Calculated properties

With SCAN+rVV10, we obtain for BaMg6Ga4 in P-6m2 a DOS near E$_{F}$ (about ±0.4 eV) of 0.315 states/eV per atom.

With PET-OMat-S (machine-learned potential), we obtain for NaCd$_{4}$P$_{3}$ (11$\bar{2}$0) in R$\bar{3}$m (d$_{slab}$ = 4.3 Å) a surface energy γ of 0.4 J/m².

With DFT (r2SCAN), we obtain for Va$_{Mg}^{×}$ (10-fold site) in Ba$_{2}$Mg$_{6}$Ge$_{3}$ in P31m (33 atoms per supercell) a mean outward NN displacement Δr around the defect of -0.017 angstrom and a largest displacement of a host atom of 0.215 angstrom.

Calculations on ScAgSnS$_{3}$ (010) in Cmcm (d$_{slab}$ = 13.7 Å) with DFT (r2SCAN) (remark: doubtful: it includes the strain energy of another functional's geometry) yield a surface energy γ of 0.2 J/m².

Calculations on Ba$_{4}$Ag$_{2}$O in P2$_{1}$/m with hybrid DFT (HSE06) yield a DOS near E$_{F}$ (about ±0.4 eV) of 0.560 states/eV per atom.

Calculations on a two-dimensional (2D) nanosheet of ordered HfS$_{1.75}$Se$_{0.25}$ in Cm (thickness of 2 layers) with MACE-MPA-0+D3(BJ) (machine-learned potential) yield an energy of cleavage of 0.4 J/m².

Calculations on the (10-10) surface of Pd4Cu3Ga2 in P-3m1 (7.2 Å film) with DFT (r2SCAN) yield a calculated band gap of 0.0 eV.

Calculations on Zr$_{2}$Mo$_{3}$Si$_{4}$ (010) in P2$_{1}$/c (d$_{slab}$ = 13.4 Å) with TASK yield a DOS near E$_{F}$ (about ±0.2 eV) of 0.494 states/eV per atom.

Calculations on MoN in P3m1 with r²SCAN+rVV10 yield a DOS near E$_{F}$ (about ±0.4 eV) of 0.546 states/eV per atom.

With SOGGA, we obtain for Va$_{Ga}^{×}$ (site 1 of 3) in Sr$_{2}$Pt$_{3}$Ga$_{4}$Sn in P$\bar{4}$m2 (30 atoms per supercell) a DOS near E$_{F}$ (about ±0.4 eV) of 0.442 states/eV per atom.

Calculations on HgTl$_{2}$SnI$_{4}$ (010) in C2/m (d$_{slab}$ = 11.6 Å) with HSE12s yield a calculated band gap of 2.3 eV.

With DFT-PBEsol, we obtain for Va$_{Ga}^{×}$ (next to 2 As and 2 P) in In$_{2}$Ga$_{2}$P$_{3}$As in Amm2 (32 atoms per supercell) (remark: doubtful: the cells may be in different spin or electronic states, so their differences needn't come from the stated change) a calculated largest gap near E$_{F}$ of 0.440 eV.

Calculations on Ti$_{3}$Ru$_{2}$ (101) in P4/mmm (d$_{slab}$ = 6.0 Å) with DFT-PBEsol yield a DOS near E$_{F}$ (about ±0.2 eV) of 0.982 states/eV per atom.

Calculations on Ti$_{Ru}$ in Ru$_{2}$Al$_{3}$ in I4/mmm (1 in every 10 substituted) with DFT (r2SCAN) yield a DOS near E$_{F}$ (about ±0.4 eV) of 0.258 states/eV per atom.

Calculations on a neutral As vacancy (site 1 of 3) in In4NAs3 in P21 (32-atom cell, from the pure elements) with SCAN+rVV10 (remark: doubtful: it includes the strain energy of another functional's geometry) yield a defect formation energy of 1.3 eV.

Calculations on Ba$_{3}$SrO$_{3}$ in R3m with MACE-MPA-0 (machine-learned potential) yield a polycrystalline shear wave velocity of 1.613 km/s and a Θ$_{D}$ (elastic) of 170.2 K.

Calculations on a sheet of Sn4PtS8Se2 in Cm (2 layers) with OFR2 (remark: doubtful: the reference from which the result counts may be unsound) yield an EA of 4.8 eV.

With WC, we obtain for TiNi$_{4}$ (110) in I4/m (d$_{slab}$ = 7.9 Å) a vacuum work function of 4.2 eV.

Calculations on the (10-10) surface of MgS in P63mc (6.9 Å film) with r²SCAN+D3(BJ) (remark: doubtful: it includes the strain energy of another functional's geometry) yield a surface energy γ of 0.8 J/m².

Calculations on Si$_{8}$P$_{7}$N in Cm with vdW-DF2 (remark: doubtful: the gap is so narrow that the bands may be inverted) yield a reciprocal of the direction-averaged inverse hole effective mass of 0.415 m_e.

Calculations on Sb substituting for Bi in SrCuBi in P-6m2 (1 in 8) with optB88-vdW yield a DOS near E$_{F}$ (about ±0.4 eV) of 0.245 states/eV per atom.

With rev-vdW-DF2, we obtain for a neutral Pd vacancy (next to 4 Nb and 8 Pd) in NbPd6Cu in P4/mmm (32-atom cell, from the pure elements) (remark: doubtful: it includes the strain energy of another functional's geometry) a defect formation energy of 1.7 eV.

Calculations on the (110) surface of Sc2Zr3Ni2 in C2/m (9.3 Å film) with hybrid DFT (HSE06) yield a vacuum work function of 3.6 eV.

With DFT (r2SCAN), we obtain for P$_{Se}$ (next to 4 Cd) in Cd$_{7}$HgS$_{6}$Se$_{2}$ in P3m1 (1 in every 6 substituted) an a of 4.192 angstrom, a unit cell dimension c of 27.51 angstrom, a mean dopant–neighbour distance over the 4 closest atoms of 2.497 angstrom and a volume change per atom of -0.543 %.

With r²SCAN+rVV10, we obtain for Ti$_{2}$Ni$_{2}$GeSi (010) in Pmc2$_{1}$ (d$_{slab}$ = 7.0 Å) a vacuum work function of 4.1 eV.

Calculations on Si$_{Al}$ in Zr$_{5}$Cu$_{2}$Al in C2/m (1 in every 4 substituted) with hybrid DFT (HSE06) yield a DOS near E$_{F}$ (about ±0.4 eV) of 0.634 states/eV per atom.

Calculations on Sn substituting for W in BaW4O12 in Im-3m (1 in 8) with hybrid DFT (HSE06) (remark: doubtful: it includes the strain energy of another functional's geometry) yield a ΔE$_{sub}$ of 2.1 eV.

With rVV10, we obtain for RhMn$_{3}$Te$_{8}$ in R$\bar{3}$m a DOS near E$_{F}$ (about ±0.4 eV) of 0.536 states/eV per atom, a DOS spin polarization near E$_{F}$ of 4.74 %, a Voigt–Reuss–Hill shear modulus of 12.08 GPa, a Hill Young's modulus E$_{H}$ of 32.28 GPa, an elastic stiffness c11 of 61.48 GPa and an elastic stiffness c12 of 21.48 GPa.

Calculations on ordered Mg$_{0.5}$Zn$_{0.5}$S in Pna2$_{1}$ with hybrid DFT (HSE06) yield an a of 6.797 angstrom, a b of 7.875 angstrom and a unit cell dimension c of 6.376 angstrom.

Calculations on S$_{Br}$ (next to 3 Pb) in a sheet of CaPb$_{2}$Br$_{6}$ (1 in every 18 substituted) with DFT (r2SCAN) yield a net spin magnetic moment per cell of 1 Bohr magnetons and a largest on-site spin moment of 0.392 Bohr magnetons.

Calculations on the (010) surface of CdHg2Zn2Se5 in Imm2 (6.3 Å film) with hybrid DFT (HSE06) yield an EA of 4.1 eV.

With DFT (r2SCAN), we obtain for CdO (0001) in P6$_{3}$/mmc (d$_{slab}$ = 9.5 Å) an ionization potential of 5.5 eV.